{"formula": "Ni5 S8", "sg": "F-43m", "xc": "r²SCAN", "orbital-resolved DOS at EF for Ni 3d (eV⁻¹ per Ni atom)": 0.41, "orbital-resolved DOS at EF for S 3p (eV⁻¹ per S atom)": 0.38}
{"formula": "At2 Cl1 Zr1", "sg": "Cmcm", "xc": "r2SCAN+rVV10", "orbital-resolved DOS at EF for Zr 4d (eV⁻¹ per Zr atom)": 0.66, "orbital-resolved DOS at EF for At 6p (eV⁻¹ per At atom)": 0.072, "orbital-resolved DOS at EF for Cl 3p (eV⁻¹ per Cl atom)": 0.028}
{"formula": "Sc5Pd6Cu", "sg": "Immm", "xc": "r²SCAN", "orbital-resolved DOS at EF for Sc 3d (eV⁻¹ per Sc atom)": 0.74, "orbital-resolved DOS at EF for Pd 4d (eV⁻¹ per Pd atom)": 0.18, "orbital-resolved DOS at EF for Cu 3d (eV⁻¹ per Cu atom)": 0.12}
{"formula": "F12 Na5 V3", "sg": "P-62m", "xc": "r2SCAN+U", "orbital-resolved DOS at EF for V 3d (eV⁻¹ per V atom)": 1.75, "orbital-resolved DOS at EF for F 2p (eV⁻¹ per F atom)": 0.049}
{"formula": "Ag6ZnGa2", "sg": "C2/m", "xc": "r²SCAN", "orbital-resolved DOS at EF for Ag 4d (eV⁻¹ per Ag atom)": 0.044, "orbital-resolved DOS at EF for Zn 3d (eV⁻¹ per Zn atom)": 0.005, "orbital-resolved DOS at EF for Ga 4s (eV⁻¹ per Ga atom)": 0.10, "orbital-resolved DOS at EF for Ga 4p (eV⁻¹ per Ga atom)": 0.37}
{"formula": "Ga6 Mg1 Sn1", "sg": "P4/mmm", "xc": "r²SCAN", "orbital-resolved DOS at EF for Ga 4s (eV⁻¹ per Ga atom)": 0.11, "orbital-resolved DOS at EF for Ga 4p (eV⁻¹ per Ga atom)": 0.28, "orbital-resolved DOS at EF for Sn 5s (eV⁻¹ per Sn atom)": 0.093, "orbital-resolved DOS at EF for Sn 5p (eV⁻¹ per Sn atom)": 0.31}
{"formula": "Er5Au2Bi", "sg": "I4/mcm", "xc": "r²SCAN", "orbital-resolved DOS at EF for Er 5d (eV⁻¹ per Er atom)": 0.93, "orbital-resolved DOS at EF for Au 5d (eV⁻¹ per Au atom)": 0.075, "orbital-resolved DOS at EF for Bi 6s (eV⁻¹ per Bi atom)": 0.014, "orbital-resolved DOS at EF for Bi 6p (eV⁻¹ per Bi atom)": 0.18}
{"formula": "Ba1 Sn2", "sg": "Fd-3m", "xc": "r²SCAN", "orbital-resolved DOS at EF for Ba 5d (eV⁻¹ per Ba atom)": 0.33, "orbital-resolved DOS at EF for Sn 5s (eV⁻¹ per Sn atom)": 0.12, "orbital-resolved DOS at EF for Sn 5p (eV⁻¹ per Sn atom)": 0.46}
{"formula": "Pa2CmO6", "sg": "P-3m1", "xc": "r²SCAN", "orbital-resolved DOS at EF for Pa 6d (eV⁻¹ per Pa atom)": 0.045, "orbital-resolved DOS at EF for Pa 5f (eV⁻¹ per Pa atom)": 1.30, "Cm 6d partial density of states at the Fermi level per eV per Cm atom": 0.027, "Cm 5f partial density of states at the Fermi level per eV per Cm atom": 0.019, "orbital-resolved DOS at EF for O 2p (eV⁻¹ per O atom)": 0.016}
{"formula": "Ag1 Au3 Ba4", "sg": "Pmm2", "xc": "r²SCAN", "orbital-resolved DOS at EF for Ba 5d (eV⁻¹ per Ba atom)": 0.96, "orbital-resolved DOS at EF for Ag 4d (eV⁻¹ per Ag atom)": 0.026, "orbital-resolved DOS at EF for Au 5d (eV⁻¹ per Au atom)": 0.039}
{"formula": "Mo1 W6 Zr1", "sg": "P4/mmm", "xc": "r²SCAN", "orbital-resolved DOS at EF for Zr 4d (eV⁻¹ per Zr atom)": 0.28, "orbital-resolved DOS at EF for W 5d (eV⁻¹ per W atom)": 0.35, "orbital-resolved DOS at EF for Mo 4d (eV⁻¹ per Mo atom)": 0.22}
{"formula": "Pd1 Zn4 Zr1", "sg": "P6/mmm", "xc": "r²SCAN", "orbital-resolved DOS at EF for Zr 4d (eV⁻¹ per Zr atom)": 0.77, "orbital-resolved DOS at EF for Pd 4d (eV⁻¹ per Pd atom)": 0.18, "orbital-resolved DOS at EF for Zn 3d (eV⁻¹ per Zn atom)": 0.007}
{"formula": "Ca3 Pt2", "sg": "P-3m1", "xc": "r²SCAN", "orbital-resolved DOS at EF for Ca 3d (eV⁻¹ per Ca atom)": 0.26, "orbital-resolved DOS at EF for Pt 5d (eV⁻¹ per Pt atom)": 0.079}
{"formula": "ordered Zr0.8Ti0.2", "sg": "Ibam", "xc": "r²SCAN", "orbital-resolved DOS at EF for Zr 4d (eV⁻¹ per Zr atom)": 0.90, "orbital-resolved DOS at EF for Ti 3d (eV⁻¹ per Ti atom)": 0.98}
{"formula": "B8 Mn3 Mo3", "sg": "Pmm2", "xc": "r²SCAN", "orbital-resolved DOS at EF for Mo 4d (eV⁻¹ per Mo atom)": 0.64, "orbital-resolved DOS at EF for Mn 3d (eV⁻¹ per Mn atom)": 0.66, "orbital-resolved DOS at EF for B 2p (eV⁻¹ per B atom)": 0.086}
{"formula": "Hf2Zn2Ga", "sg": "C2/m", "xc": "r²SCAN", "orbital-resolved DOS at EF for Hf 5d (eV⁻¹ per Hf atom)": 0.72, "orbital-resolved DOS at EF for Zn 3d (eV⁻¹ per Zn atom)": 0.018, "orbital-resolved DOS at EF for Ga 4s (eV⁻¹ per Ga atom)": 0.011, "orbital-resolved DOS at EF for Ga 4p (eV⁻¹ per Ga atom)": 0.14}
{"formula": "Cu4 Sc1 Si2", "sg": "P42/mnm", "xc": "r²SCAN", "orbital-resolved DOS at EF for Sc 3d (eV⁻¹ per Sc atom)": 0.65, "orbital-resolved DOS at EF for Cu 3d (eV⁻¹ per Cu atom)": 0.13, "orbital-resolved DOS at EF for Si 3p (eV⁻¹ per Si atom)": 0.47}
{"formula": "Ru2 W1", "sg": "C2/m", "xc": "r²SCAN", "orbital-resolved DOS at EF for W 5d (eV⁻¹ per W atom)": 0.61, "orbital-resolved DOS at EF for Ru 4d (eV⁻¹ per Ru atom)": 0.63}
{"formula": "Co3 Er4 Ga16", "sg": "P4/mmm", "xc": "r²SCAN", "orbital-resolved DOS at EF for Er 5d (eV⁻¹ per Er atom)": 0.18, "orbital-resolved DOS at EF for Co 3d (eV⁻¹ per Co atom)": 0.32, "orbital-resolved DOS at EF for Ga 4s (eV⁻¹ per Ga atom)": 0.019, "orbital-resolved DOS at EF for Ga 4p (eV⁻¹ per Ga atom)": 0.11}
{"formula": "As1 Bi2 La4 S1", "sg": "Imma", "xc": "r2SCAN+rVV10", "orbital-resolved DOS at EF for La 5d (eV⁻¹ per La atom)": 0.52, "orbital-resolved DOS at EF for La 4f (eV⁻¹ per La atom)": 0.082, "orbital-resolved DOS at EF for Bi 6s (eV⁻¹ per Bi atom)": 0.001, "orbital-resolved DOS at EF for Bi 6p (eV⁻¹ per Bi atom)": 0.11, "orbital-resolved DOS at EF for As 4s (eV⁻¹ per As atom)": 0.003, "orbital-resolved DOS at EF for As 4p (eV⁻¹ per As atom)": 0.074}
{"formula": "Al1 In6 Mg12", "sg": "R-3", "xc": "r²SCAN", "orbital-resolved DOS at EF for In 5s (eV⁻¹ per In atom)": 0.11, "orbital-resolved DOS at EF for In 5p (eV⁻¹ per In atom)": 0.48, "orbital-resolved DOS at EF for Al 3p (eV⁻¹ per Al atom)": 0.38}
{"formula": "Sr2Zn5Si3", "sg": "P4mm", "xc": "r²SCAN", "orbital-resolved DOS at EF for Sr 4d (eV⁻¹ per Sr atom)": 0.32, "orbital-resolved DOS at EF for Zn 3d (eV⁻¹ per Zn atom)": 0.011, "orbital-resolved DOS at EF for Si 3p (eV⁻¹ per Si atom)": 0.34}
{"formula": "CoVTe4", "sg": "Pmn21", "xc": "r2SCAN+rVV10", "orbital-resolved DOS at EF for Co 3d (eV⁻¹ per Co atom)": 0.20, "orbital-resolved DOS at EF for V 3d (eV⁻¹ per V atom)": 0.67, "orbital-resolved DOS at EF for Te 5s (eV⁻¹ per Te atom)": 0.007, "orbital-resolved DOS at EF for Te 5p (eV⁻¹ per Te atom)": 0.22}
{"formula": "Al4 Co5 Hf1", "sg": "P4/mmm", "xc": "r²SCAN", "orbital-resolved DOS at EF for Hf 5d (eV⁻¹ per Hf atom)": 0.48, "orbital-resolved DOS at EF for Co 3d (eV⁻¹ per Co atom)": 0.29, "orbital-resolved DOS at EF for Al 3p (eV⁻¹ per Al atom)": 0.096}